formula	symmetry	functional	result
C4H12F3FeN2O4S	P-1, No. 2	r²SCAN+rVV10	electrons per atom (filled shells, F 2p) 5.7; band centre from the valence band top (filled shells, F 2p) -3.16 eV
MoFr3Cl6	P-31c, No. 163	r²SCAN+U+rVV10	electrons per atom (filled shells, Mo 4d) 4.5; band centre from the valence band top (filled shells, Mo 4d) -2.28 eV; electrons per atom (filled shells, Cl 3p) 5.6; band centre from the valence band top (filled shells, Cl 3p) -1.84 eV
PuK3Rb3Br8	R-3m, No. 166	r²SCAN+U	electrons per atom (filled shells, Rb 4p) 6.0; band centre from the valence band top (filled shells, Rb 4p) -13.27 eV; electrons per atom (filled shells, K 3p) 5.8; band centre from the valence band top (filled shells, K 3p) -15.96 eV; electrons per atom (filled shells, Pu 6d) 1.0; band centre from the valence band top (filled shells, Pu 6d) -5.28 eV
gallium fluoride (GaF3)	Im-3, No. 204	r²SCAN	electrons per atom (filled shells, Ga 4s) 0.4; band centre from the valence band top (filled shells, Ga 4s) -5.24 eV; electrons per atom (filled shells, Ga 4p) 0.6; band centre from the valence band top (filled shells, Ga 4p) -2.93 eV; electrons per atom (filled shells, F 2p) 5.6; band centre from the valence band top (filled shells, F 2p) -1.36 eV
BaLaIn6	Pmm2	r²SCAN	electrons per atom (filled shells, Ba 5p) 5.9; band centre from the Fermi level (filled shells, Ba 5p) -13.74 eV; electrons per atom (filled shells, La 5d) 2.2; band centre from the Fermi level (filled shells, La 5d) -1.84 eV; electrons per atom (filled shells, La 4f) 0.1; band centre from the Fermi level (filled shells, La 4f) -1.07 eV
Sc4RuIn	C2/c	r²SCAN	electrons per atom (filled shells, In 5p) 2.9; band centre from the Fermi level (filled shells, In 5p) -1.85 eV
LaAu3Ga4	P4/mmm	r²SCAN	electrons per atom (filled shells, Ga 4s) 1.2; band centre from the Fermi level (filled shells, Ga 4s) -6.47 eV; electrons per atom (filled shells, Ga 4p) 2.1; band centre from the Fermi level (filled shells, Ga 4p) -3.70 eV
Ti5CuS10	P-1, No. 2	r²SCAN	electrons per atom (filled shells, Cu 3d) 9.6; band centre from the Fermi level (filled shells, Cu 3d) -2.65 eV; electrons per atom (filled shells, Ti 3d) 2.7; band centre from the Fermi level (filled shells, Ti 3d) -3.62 eV; electrons per atom (filled shells, S 3p) 4.6; band centre from the Fermi level (filled shells, S 3p) -3.67 eV
NiCs3Cl5	P-1, No. 2	r²SCAN+U+rVV10	electrons per atom (filled shells, Cs 5p) 6.0; band centre from the valence band top (filled shells, Cs 5p) -6.24 eV; electrons per atom (filled shells, Ni 3d) 8.2; band centre from the valence band top (filled shells, Ni 3d) -3.39 eV; electrons per atom (filled shells, Cl 3p) 5.7; band centre from the valence band top (filled shells, Cl 3p) -1.29 eV
C7H3Li2NO4	C2/c, No. 15	r²SCAN+rVV10	electrons per atom (filled shells, C 2p) 2.5; band centre from the valence band top (filled shells, C 2p) -4.95 eV; electrons per atom (filled shells, O 2p) 4.8; band centre from the valence band top (filled shells, O 2p) -2.62 eV; electrons per atom (filled shells, N 2p) 3.7; band centre from the valence band top (filled shells, N 2p) -3.65 eV
Al4Y4O11	Pm, No. 6	r²SCAN	electrons per atom (filled shells, Y 4d) 1.3; band centre from the valence band top (filled shells, Y 4d) -5.55 eV; electrons per atom (filled shells, Al 3p) 0.8; band centre from the valence band top (filled shells, Al 3p) -6.21 eV; electrons per atom (filled shells, O 2p) 5.1; band centre from the valence band top (filled shells, O 2p) -5.54 eV
Cs2TeSe8	P-1, No. 2	r²SCAN+rVV10	electrons per atom (filled shells, Se 4p) 4.3; band centre from the valence band top (filled shells, Se 4p) -3.64 eV
Rh3Co	P-6m2, No. 187	r²SCAN	electrons per atom (filled shells, Co 3d) 7.6; band centre from the Fermi level (filled shells, Co 3d) -2.86 eV; electrons per atom (filled shells, Rh 4d) 8.2; band centre from the Fermi level (filled shells, Rh 4d) -3.12 eV
ZrHf2GeO8	I-42m, No. 121	r²SCAN	electrons per atom (filled shells, Ge 4p) 0.9; band centre from the valence band top (filled shells, Ge 4p) -4.32 eV; electrons per atom (filled shells, O 2p) 5.0; band centre from the valence band top (filled shells, O 2p) -2.45 eV
Sn3GeSe4	P2/c, No. 13	r²SCAN+rVV10	electrons per atom (filled shells, Se 4p) 4.5; band centre from the Fermi level (filled shells, Se 4p) -3.69 eV
C20H23N3O6S2	P1, No. 1	r²SCAN+rVV10	electrons per atom (filled shells, N 2p) 2.4; band centre from the valence band top (filled shells, N 2p) -7.13 eV; electrons per atom (filled shells, S 3p) 2.6; band centre from the valence band top (filled shells, S 3p) -5.04 eV